Relaxed structures from a DFT study of these cases:
- the reaction Cu* + Cl* + iPrOH(g) → Cu(OiPr)* + HCl(g) at a top Cu atom (originally bonded to 4 Cl) on CuCl2(001)
- the reaction Cu(OiPr)* + Cl* → Cu vacancy + CuCl(OiPr)(g) at a top Cu atom (originally bonded to 4 Cl) on CuCl2(001)
- the reaction Cu* + 2 Cl* → Cu vacancy + CuCl2(g) at a top Cu atom (originally bonded to 4 Cl) on CuCl2(001)
- the reaction Cu* + 2 Cl* + iPrOH(g) → Cu vacancy + CuCl(OiPr)(g) + HCl(g) at a top Cu atom (originally bonded to 4 Cl) on CuCl2(001)
- the etch reaction CuCl2(s) + iPrOH(g) → CuCl(OiPr)(g) + HCl(g) of bulk CuCl2 (C2/m)
- a top Cu atom (originally bonded to 4 Cl) carrying 1 OiPr (the surface has 1 Cl fewer) on CuCl2(001)

They can include metastable forms and reference structures, such as a clean host or a free molecule. Learned potentials proposed many of the starting structures, and made any amorphous part.

A slab (C3Cl59Cu30H7O, net moment 30 μB), relaxed in r2SCAN+rVV10 with the first 30 atoms held:
100
Lattice="13.0369 0 0 -2.5868 12.7777 0 0 0 27.5" pbc="T T F"
Cl 9.778 0.508 6
Cl 6.129 1.36 6
Cl 2.48 2.212 6.001
Cl 11.868 3.064 6
Cl 8.219 3.916 6
Cl 4.57 4.767 6.001
Cl 0.921 5.619 6
Cl 10.309 6.471 6
Cl 6.66 7.323 6.001
Cl 3.011 8.175 6
Cl -0.638 9.027 6
Cl 8.75 9.879 6
Cl 5.101 10.73 6
Cl 1.452 11.582 6
Cl -2.197 12.434 6.001
Cu 4.473 0.582 7.36
Cu 0.824 1.434 7.36
Cu 10.212 2.286 7.36
Cu 6.563 3.138 7.36
Cu 2.914 3.989 7.36
Cu -0.735 4.841 7.36
Cu 8.653 5.693 7.36
Cu 5.004 6.545 7.36
Cu 1.355 7.397 7.36
Cu 10.743 8.249 7.36
Cu 7.094 9.1 7.36
Cu 3.445 9.952 7.36
Cu -0.204 10.804 7.36
Cu 9.184 11.656 7.36
Cu 5.535 12.508 7.36
Cl 12.206 0.654 8.72
Cl 8.557 1.506 8.718
Cl 4.904 2.362 8.716
Cl 1.261 3.21 8.721
Cl 10.647 4.062 8.717
Cl 6.995 4.916 8.716
Cl 3.352 5.765 8.722
Cl -0.3 6.618 8.718
Cl 9.083 7.474 8.716
Cl 5.441 8.32 8.721
Cl 1.79 9.174 8.72
Cl -1.864 10.031 8.714
Cl 7.53 10.875 8.721
Cl 3.88 11.728 8.719
Cl 0.227 12.585 8.715
Cl 4.832 0.293 11.691
Cl 10.61 1.952 11.734
Cl 6.956 2.807 11.7
Cl -0.329 4.514 11.73
Cl 9.074 5.357 11.671
Cl 11.13 7.961 11.672
Cl 0.157 10.52 11.689
Cl 5.932 12.17 11.75
Cl 1.195 1.147 11.767
Cl 3.309 3.746 11.847
Cl 5.429 6.214 11.835
Cl 1.783 7.068 11.758
Cl 3.858 9.602 11.777
Cl 9.519 11.331 11.786
Cl 7.399 8.753 11.89
Cu 5.274 2.059 13.047
Cu 7.409 4.589 13.031
Cu 9.499 7.159 13.015
Cu 2.123 8.901 13.044
Cu -1.505 9.743 13.04
Cu 12.576 0.342 13.127
Cu 8.95 1.181 13.093
Cu 1.643 2.93 13.147
Cu 11.041 3.738 13.08
Cu 0.103 6.293 13.079
Cu 4.253 11.421 13.08
Cu 0.585 12.301 13.053
Cu 7.872 10.533 13.193
Cu 3.829 5.511 13.278
Cu 5.781 7.886 13.348
Cl 7.279 0.413 14.442
Cl 3.632 1.284 14.436
Cl 9.388 2.961 14.445
Cl 5.784 3.783 14.445
Cl 11.482 5.521 14.429
Cl 7.946 6.312 14.416
O 4.324 7.056 14.357
Cl 0.458 8.123 14.393
Cl 9.919 8.921 14.425
Cl 2.518 10.716 14.373
Cl -1.06 11.507 14.425
Cl -0.021 2.129 14.484
Cl 2.058 4.721 14.526
Cl 8.332 12.338 14.502
Cl 6.207 9.768 14.589
C 4.218 6.951 15.809
H 2.553 8.326 15.94
H 3.573 6.083 15.981
H 6.014 5.782 16.17
H 4.135 9.072 16.229
H 6.226 7.534 16.366
C 3.534 8.175 16.381
C 5.538 6.699 16.507
H 3.402 8.036 17.456
H 5.348 6.6 17.578

A slab (C3Cl59Cu30H7O, net moment 30 μB), relaxed in r2SCAN+rVV10 with the first 30 atoms held:
100
Lattice="13.0369 0 0 -2.5868 12.7777 0 0 0 27.5" pbc="T T F"
Cl 9.778 0.508 6
Cl 6.129 1.36 6
Cl 2.48 2.212 6.001
Cl 11.868 3.064 6
Cl 8.219 3.916 6
Cl 4.57 4.767 6.001
Cl 0.921 5.619 6
Cl 10.309 6.471 6
Cl 6.66 7.323 6.001
Cl 3.011 8.175 6
Cl -0.638 9.027 6
Cl 8.75 9.879 6
Cl 5.101 10.73 6
Cl 1.452 11.582 6
Cl -2.197 12.434 6.001
Cu 4.473 0.582 7.36
Cu 0.824 1.434 7.36
Cu 10.212 2.286 7.36
Cu 6.563 3.138 7.36
Cu 2.914 3.989 7.36
Cu -0.735 4.841 7.36
Cu 8.653 5.693 7.36
Cu 5.004 6.545 7.36
Cu 1.355 7.397 7.36
Cu 10.743 8.249 7.36
Cu 7.094 9.1 7.36
Cu 3.445 9.952 7.36
Cu -0.204 10.804 7.36
Cu 9.184 11.656 7.36
Cu 5.535 12.508 7.36
Cl 12.206 0.654 8.72
Cl 8.557 1.506 8.718
Cl 4.904 2.362 8.716
Cl 1.261 3.21 8.721
Cl 10.648 4.062 8.718
Cl 6.996 4.916 8.717
Cl 3.352 5.765 8.722
Cl -0.299 6.618 8.719
Cl 9.084 7.473 8.717
Cl 5.441 8.319 8.723
Cl 1.791 9.173 8.72
Cl -1.863 10.029 8.715
Cl 7.53 10.874 8.722
Cl 3.88 11.728 8.72
Cl 0.227 12.585 8.715
Cl 4.827 0.292 11.691
Cl 10.608 1.953 11.738
Cl 6.956 2.806 11.695
Cl -0.33 4.514 11.733
Cl 9.069 5.36 11.676
Cl 11.128 7.957 11.683
Cl 0.153 10.517 11.69
Cl 5.935 12.168 11.748
Cl 1.191 1.146 11.771
Cl 3.308 3.745 11.847
Cl 5.422 6.218 11.846
Cl 1.78 7.069 11.763
Cl 3.86 9.598 11.78
Cl 9.521 11.327 11.789
Cl 7.398 8.75 11.895
Cu 5.272 2.061 13.043
Cu 7.403 4.585 13.033
Cu 9.494 7.157 13.023
Cu -1.505 9.744 13.045
Cu 12.575 0.338 13.132
Cu 8.948 1.178 13.093
Cu 11.042 3.74 13.084
Cu 0.099 6.292 13.083
Cu 2.131 8.896 13.053
Cu 4.252 11.424 13.076
Cu 0.583 12.295 13.055
Cu 1.644 2.93 13.151
Cu 7.873 10.532 13.197
Cu 3.815 5.517 13.282
Cu 5.771 7.893 13.352
Cl 7.279 0.413 14.443
Cl 3.632 1.281 14.432
Cl 9.388 2.958 14.444
Cl 5.781 3.779 14.446
Cl 11.478 5.52 14.437
Cl 7.941 6.309 14.423
O 4.3 7.076 14.356
Cl 0.469 8.115 14.402
Cl 9.921 8.916 14.432
Cl 2.515 10.721 14.37
Cl -1.061 11.504 14.433
Cl -0.021 2.126 14.485
Cl 2.056 4.717 14.535
Cl 8.331 12.338 14.506
Cl 6.213 9.764 14.595
C 4.192 6.975 15.808
H 3.519 6.129 15.98
H 2.569 8.4 15.961
H 5.959 5.756 16.146
H 4.176 9.097 16.23
H 6.215 7.498 16.376
C 3.551 8.218 16.388
C 5.506 6.678 16.502
H 3.429 8.08 17.464
H 5.315 6.563 17.57

A slab (C3Cl59Cu30H7O, net moment 30 μB), relaxed in r2SCAN+rVV10 with the first 30 atoms held:
100
Lattice="13.0369 0 0 -2.5868 12.7777 0 0 0 27.5" pbc="T T F"
Cl 9.778 0.508 6
Cl 6.129 1.36 6
Cl 2.48 2.212 6.001
Cl 11.868 3.064 6
Cl 8.219 3.916 6
Cl 4.57 4.767 6.001
Cl 0.921 5.619 6
Cl 10.309 6.471 6
Cl 6.66 7.323 6.001
Cl 3.011 8.175 6
Cl -0.638 9.027 6
Cl 8.75 9.879 6
Cl 5.101 10.73 6
Cl 1.452 11.582 6
Cl -2.197 12.434 6.001
Cu 4.473 0.582 7.36
Cu 0.824 1.434 7.36
Cu 10.212 2.286 7.36
Cu 6.563 3.138 7.36
Cu 2.914 3.989 7.36
Cu -0.735 4.841 7.36
Cu 8.653 5.693 7.36
Cu 5.004 6.545 7.36
Cu 1.355 7.397 7.36
Cu 10.743 8.249 7.36
Cu 7.094 9.1 7.36
Cu 3.445 9.952 7.36
Cu -0.204 10.804 7.36
Cu 9.184 11.656 7.36
Cu 5.535 12.508 7.36
Cl 12.205 0.655 8.72
Cl 8.556 1.507 8.718
Cl 4.903 2.363 8.715
Cl 1.26 3.211 8.72
Cl 10.647 4.063 8.717
Cl 6.995 4.917 8.717
Cl 3.351 5.765 8.721
Cl -0.3 6.619 8.719
Cl 9.083 7.474 8.716
Cl 5.44 8.321 8.722
Cl 1.79 9.174 8.719
Cl -1.864 10.031 8.714
Cl 7.53 10.876 8.722
Cl 3.88 11.729 8.72
Cl 0.226 12.586 8.714
Cl 4.827 0.29 11.689
Cl 10.609 1.95 11.735
Cl 6.956 2.801 11.694
Cl -0.331 4.512 11.731
Cl 9.069 5.355 11.673
Cl 11.129 7.954 11.678
Cl 0.153 10.516 11.689
Cl 5.933 12.165 11.746
Cl 1.193 1.143 11.768
Cl 3.306 3.744 11.847
Cl 5.421 6.215 11.841
Cl 1.781 7.066 11.76
Cl 3.859 9.597 11.779
Cl 9.521 11.324 11.786
Cl 7.397 8.748 11.891
Cu 5.272 2.059 13.042
Cu 7.404 4.581 13.031
Cu 9.495 7.154 13.018
Cu -1.507 9.739 13.042
Cu 12.575 0.338 13.128
Cu 8.949 1.177 13.091
Cu 1.643 2.926 13.149
Cu 11.041 3.735 13.082
Cu 0.099 6.291 13.081
Cu 2.13 8.892 13.052
Cu 4.252 11.423 13.075
Cu 0.583 12.294 13.053
Cu 7.873 10.529 13.193
Cu 3.814 5.517 13.279
Cu 5.767 7.891 13.346
Cl 7.278 0.411 14.441
Cl 3.631 1.279 14.431
Cl 9.388 2.956 14.443
Cl 5.78 3.778 14.445
Cl 11.477 5.517 14.433
Cl 7.94 6.307 14.418
O 4.296 7.077 14.352
Cl 0.467 8.113 14.402
Cl 9.918 8.914 14.428
Cl 2.516 10.719 14.367
Cl -1.062 11.502 14.427
Cl -0.023 2.124 14.484
Cl 2.057 4.714 14.532
Cl 8.331 12.333 14.502
Cl 6.211 9.763 14.59
C 4.191 6.975 15.805
H 3.52 6.127 15.977
H 2.563 8.394 15.962
H 5.962 5.762 16.14
H 4.169 9.098 16.224
H 6.212 7.505 16.369
C 3.548 8.217 16.385
C 5.507 6.682 16.496
H 3.431 8.08 17.462
H 5.317 6.566 17.565

A molecule (C3ClCuH7O, net moment 1 μB), relaxed in r2SCAN+rVV10:
13
C3ClCuH7O
Cu -0.182 -0.688 -2.332
Cl 0.751 -1.143 -4.08
O -1.05 -0.295 -0.873
C -0.499 -0.185 0.416
C 0.938 -0.664 0.49
C -0.658 1.267 0.865
H -1.135 -0.808 1.065
H 1.577 -0.038 -0.138
H 1.314 -0.614 1.514
H 1.018 -1.698 0.148
H -1.698 1.578 0.793
H -0.325 1.372 1.899
H -0.05 1.917 0.233
